DFT results

Task: estimate the PBEsol at r2SCAN's lattice result for the magnesium–hafnium complex (MgSi–HfSi) in beta-silicon nitride (P63/m, hexagonal) (C1 geometry, q = 0).
Answer: interatomic distance d_Mg–N from the defect Mg, averaged over 3 adjacent N atoms 1.918 Å